formula; symmetry; system; method; result
rhombohedral Al1 Ga1 Pt1 Sc4 Zn1; R3m; -; PET-OMat-S (machine-learned potential); lowest optical phonon at the zone centre (negative if imaginary) 30.05 cm⁻¹
triclinic C₁₆H₁₀ZnN₄O₂; P1̄; -; HSE06+D3; theoretical band gap 3.48 eV
tetragonal Co2 Ni1 W1; I4̄m2; -; DFT (PBEsol); energy of formation -0.06 eV/atom
rhombohedral ordered Cd₀.₂Zn₀.₈Se₀.₈Te₀.₂; R3m; (0001) biaxial strain, ε = +2%; DFT (r2SCAN); theoretical band gap 0.33 eV
orthorhombic C2 Cl4 N3 P1; Cmcm; -; r2SCAN+D3(BJ); longest distance from Cl to its first shell of neighbours 1.975 Å
Na2AlGaTe4; Pc; on the lattice of Cu2AlGaTe4; GAM; theoretical band gap 1.48 eV
orthorhombic As1 P1 Sn1 Zn1; I2₁2₁2₁; +3.6% strain applied along the [100] axis; DFT (PBEsol); "energy relative to the unstrained cell 6.067 meV/atom; uniaxial stress, positive in tension 2.424 GPa"
orthorhombic Ag1 Cs1 Np1 S3; Cmcm; -; DFT (PBEsol); longest distance from Ag to its first shell of neighbours 2.510 Å